DFT results

According to BEEF-vdW on rev-vdW-DF2 geometries, an ordered monolayer of the alcohol C12H26O (R-OH → RO* + ½ H2, R = dodecyl) on pristine Mo(110) (remark: not checked against measurements; a small difference, which magnifies errors) has a reaction energy per added molecule (on going from 3.58 to 4.09 per nm², negative if favourable) of -2.0 eV and a reaction energy per added molecule (on going from 4.09 to 4.77 per nm², negative if favourable) of -1.7 eV.

At the r2SCAN-D4/SMD//B3LYP-D4 level, aqueous-phase Ge-O bond scission by HBr in the SiGe oxide model cluster Ge(OH)3-OSiH3 (3 additional explicit water molecules, 1 M preassociated etchant, associative pathway) (remark: this method missed its lab check; in ωB97M-V/SMD it lies below a neighboring minimum, so is no barrier from that side) shows a Gibbs energy of the first transition state relative to the separated reactants (Ge-Br forms and 2 H transfers, 25 °C) of 32.8 kJ/mol.

According to hybrid DFT (HSE06), Y at the Sn position in cassiterite (SnO2) (μi = μi(pure element) for every species) (remark: a lower state may be missing; a hybrid suits this metal reservoir poorly; not checked against measurements) has a formation energy with Fermi level in mid gap of -2.98 eV, a most stable charge with Fermi level in mid gap of -1 e, a formation energy with Fermi level at valence band top (charge +1) of -2.16 eV, a formation energy with Fermi level at valence band top (charge 0) of -2.07 eV and a formation energy with Fermi level at valence band top (charge -1) of -1.55 eV.

At the PBE0-D3(BJ)//ωB97X-D3(BJ) level, ion-pair production in the gas phase (e + As(O)H2 → AsH2⁺ + O⁻ + e) (remark: not checked against measurements) shows a thermochemical threshold energy at 0 K of 11.43 eV.

According to HSE06-D3(BJ)//r2SCAN+rVV10, the etch step (*N)2SiF2 + HF(g) → (*N)SiF3 + *NH (HF breaking the Si-N back bond; once the site has reacted with 1 HF; the site also has a dative bond to *NH) on amorphous Si3N4 with 4.3 NH2 and 4.3 NH per nm² (at the Si that starts bonded to F at 1.64, F at 1.68, N at 1.86, N at 1.96 and N at 1.97 Å, whose 1.86 Å bond breaks, 1.16 nm² cell) (remark: its edge-sharing tetrahedra may be unusually reactive; one patch of a glass that a learned potential made; one site of one small amorphous model; the surface is metastable, as it has a lower form) has a computed gap of the thin slab with its surface states (after the step, with any gaseous product gone) of 4.91 eV, a highest occupied level of the slab (after the step, with any gaseous product gone, relative to vacuum) of -5.86 eV and a lowest unoccupied level of the slab (after the step, with any gaseous product gone, relative to vacuum) of -0.95 eV.

At the scalar-relativistic PBE0 level, a neutral Sb atom interacting with a neutral Pb atom in vacuum (energies in the center-of-mass system, collision at zero impact parameter, lowest state found) (remark: not checked against measurements) shows a distance of closest approach (at 300 eV) of 1.044 Å, a distance of closest approach (at 1000 eV) of 0.782 Å and a distance of closest approach (at 3000 eV) of 0.574 Å.

At the PBE0-D3(BJ)//ωB97X-D3(BJ) level, dissociative electron ionisation of isolated ZrCl4(PH3) (products: ZrCl4, PH3⁺, 2 e⁻) (remark: not checked against measurements) shows a thermochemical threshold energy at 0 K of 10.17 eV.

At the harmonic transition-state theory on RPBE//rev-vdW-DF2 level, the reaction Hhfac* → hfac* + H* on Ir(111) (Hhfac: hexafluoroacetylacetone (enol), hfac: hexafluoroacetylacetonate) shows a log10 of the backward rate constant in s⁻¹ (300 °C, per site at unit coverages) of 8.8 and a log10 of the reaction probability per collision from the gas (300 °C) of -13.8.

At the LAK on r2SCAN geometries level, an O atom (bonded to 2 Ga and 1 Zn; 3.06 Å from the defect) at interstitial H (charge -1; as H on metal; nearest metals Ga at 1.5 Å, Ga at 1.8 Å, Ga at 3.0 Å, Ga at 3.1 Å and Ga at 3.2 Å) in non-crystalline Ga-Zn oxide of metal composition Ga:Zn = 5:1 (remark: such values missed their lab check; a learned potential made the glass; usually not the lowest form at this charge) shows a quadrupole coupling C_Q of ¹⁷O of -4.40 MHz.

According to DFT (r2SCAN), orthorhombic Pca2_1 ZrO2 with Al and Ge on 12.5% and 6.25% of the cation sites and compensating V_O on 3.12% of the O sites (σ = 0, Zr26Al4Ge2O62 SQS (one configuration), monodomain, direction 1 = longest axis, direction 3 = +P defined from the fluorite structure) (remark: not checked against measurements; the polar phase is strongly distorted) has a piezoelectric constant e33 of -1.78 C/m², a piezoelectric constant e31 of -2.02 C/m², a piezoelectric constant e32 of -1.44 C/m², a piezoelectric constant e15 of 0.08 C/m² and a piezoelectric constant e24 of 0.55 C/m².

At the DFT (r2SCAN) level, Sn at the Ga position adjacent to a native O interstitial in InGaZnO4 (P2/m) (Ga and Zn ordered in rows, charge -1, Cs symmetry, further mode above the host's phonon bands: the only one, largest on an O with 1 Ga, 1 Sn and 1 Zn as neighbours) (remark: further local modes may be missing) shows a harmonic wavenumber of 822 cm-1.

At the ωB97M-V//ωB97X-D3(BJ) level, the gas-phase dissociative ionization e⁻ + CrO2Me2 → CrO2Me + CH3⁺ + 2 e⁻ (remark: not checked against measurements; unsure, as CCSD(T) disagrees; the double hybrid and the other functionals disagree) shows a thermochemical threshold energy at 0 K of 11.97 eV.

At the RPBE on r2SCAN+rVV10 geometries level, W adatom on free-standing 1L 1H-MoSe2 with one top-face Se atom exchanged for O (remark: not checked against measurements; the top is a crossing of two electronic states; a lower state that displaces an atom of the sheet isn't counted) shows a barrier to pass through the sheet from its deepest site of 2.51 eV.

According to RPBE//rev-vdW-DF2, AlCl3 adsorbed on the Al/Co termination of CoAl(110) (remark: the same calculation in rev-vdW-DF2 missed its lab check; some starts fell apart, so it may be short-lived) has an adsorption energy (negative if bound) of -0.97 eV and a formation energy (against Al(s), HCl(g) and H2(g)) of -3.86 eV.

According to r2SCAN molecular dynamics, one impact of a neutral 50 eV Ar atom on (100) surface of silicon, initially bare with p(2×2) buckled dimers, after addition of 13.5 fluorine atoms per square nanometer (incident at 75° from the normal, on a line that passes 1.42 Å from F 0.9 Å above the top and 1.69 Å from F 0.3 Å above the top, slab at 0 K, depths below the host's highest atom, negative above it) (remark: one trajectory, not a mean) has a distance from the projectile to its nearest atom (at 26 fs) of 2.30 Å, a distance from the projectile to its nearest atom (at 30.2 fs) of 2.60 Å, a distance from the projectile to its nearest atom (at 40.5 fs) of 1.79 Å, a distance from the projectile to its nearest atom (at 56.5 fs) of 2.36 Å, a distance from the projectile to its nearest atom (at 87.4 fs) of 2.35 Å and a distance from the projectile to its nearest atom (at 118.2 fs) of 3.11 Å.

According to rev-vdW-DF2, Ru(cyclo[C(CH2)CHCHCHCH])(MeCp) adsorbed on Ru(0001) has a net Bader charge on the adsorbate of -0.30 e, a work function change on adsorption (one adsorbate per 1.59 nm²) of -1.28 eV and a highest harmonic wavenumber of the adsorbate of 3146 cm-1.

At the RPBE//r2SCAN+rVV10 level, the reaction ZrBr2* + F* + HBr(g) → ZrBr3* + HF(g) at a top Zr atom (originally bonded to already come out onto the surface, 6.4 Å from its site, and has 6 F) on fluorinated monoclinic ZrO2(-111) surface at a F coverage of 18.0 nm⁻² (1.33 nm² cell of a rebuilt version of the surface) (remark: not checked against measurements; a state may be metastable; the surface has many rebuilt forms, and lower ones may exist; the surface is metastable, as it has a lower form) shows a reaction energy of the ligand's uptake of 0.35 eV.

At the RPBE on rescaled r2SCAN geometries level, Cl at a vacancy trap on the N sublattice of Ta2N (P-31m) (the lowest of the inequivalent N sites, Cl next to 6 Ta, including the vacancy's formation, Cl taken from HCl with release of H2, removed N referred to the pure element) (remark: not checked against measurements) shows a solution energy (without zero-point energy) of 6.86 eV and a solution energy (with zero-point energy from r2SCAN) of 6.88 eV.

At the r2SCAN+rVV10 level, tetragonal (P42/nmc) ZrO2 with Sc on 6.25% of the cation sites, compensating vacancies on 1.56% of the O sites and uncompensated vacancies on 1.56% of the O sites (stress-free, one quasi-random Zr30Sc2O62 cell) shows a mean Bader charge of Sc of 2.13 e, a mean Bader charge of Zr of 2.65 e and a mean Bader charge of O of -1.35 e.

According to DFT (r2SCAN), the Si vacancy at the C core of the basal 90° Shockley partial in SiC (P6_3mc) (4H polytype, Burgers vector 1/3⟨1-100⟩, line along ⟨11-20⟩, glide plane (0001), core structure: glide set, with the single-period reconstruction, one defect per 12.3 Å of line) (remark: this method missed its lab check in Si; may include the metastable core's own relaxation; a neighbour fills the vacancy at the core or in the bulk) has a binding energy to the dislocation (positive if they attract, Fermi level 0.51 eV above the valence band) of 3.02 eV and a binding energy to the dislocation (positive if they attract, Fermi level 2.07 eV above the valence band) of 3.00 eV.

At the rev-vdW-DF2 on r2SCAN+rVV10 geometries level, the reaction Si-CH3 + H2O → Si-OH + CH4 of one molecule with one Si-CH3 bond in porous low-k organosilicate glass (SiCOH) with two methyl groups per three Si atoms (simulated as Si27C18O45H54) (for one representative 1.84 Å Si–C bond, attacked Si coordinated by 3 O and 1 C, leaving C by 3 H and 1 Si, at 111°, 111° and 112° to the breaking bond) (remark: barely checked against measurements; the glass is a bond-switching model; probably about 0.2 eV too low, to judge by coupled cluster on molecules) shows a transition-state energy (relative to the free gas and the empty glass) of 1.83 eV and an activation barrier (from the molecule's lowest state beside the bond) of 1.93 eV.

According to ωB97M-V/SMD//B3LYP-D4, the second intermediate in the aqueous cleavage of the Si-N bond of SiF3-N(SiH3)2 (a cluster model of silicon nitride) by HF with HCl (3 further explicit waters, etchant at 1 mol/L, its parts already together, associative path; at this point: adduct) has a Si-N Wiberg bond order (bond to the leaving group) of 0.47, an intrinsic atomic orbital charge on the central Si of 2.05 e and an intrinsic atomic orbital charge on the leaving N of -1.11 e.

According to RPBE, a pseudomorphic Pd film on Cu(111) (remark: the same calculation in r2SCAN+rVV10 missed its lab check on wetting) has a binding energy per atom of the first monolayer against free atoms (positive if bound) of 3.19 eV and an energy per atom to bury the first monolayer under the substrate's top layer of 0.10 eV.

At the r2SCAN ΔSCF on r2SCAN+rVV10 geometries level, a surface O atom (bonded to H and 3 Al; donating an H bond to O; 0.1 Å below the adsorbate-free surface's top heavy atom) beside reacted EtCOOH (split into C3H5O2 (on Al) and H (on O)) on pristine (0001) facet of α-phase Al2O3 (adsorbed at a surface density of 0.73 × 10¹⁴ per cm²) (remark: other products may be lower) shows a core-level O 1s binding energy (from the vacuum level of the adsorbate-free surface, calibrated to one measured line) of 537.25 eV, a core-level O 1s binding-energy shift (relative to the substrate's own line) of 1.91 eV, an initial-state part of the O 1s shift (relative to the substrate's own line) of 1.33 eV and a final-state (screening) part of the O 1s shift (relative to the substrate's own line) of 0.58 eV.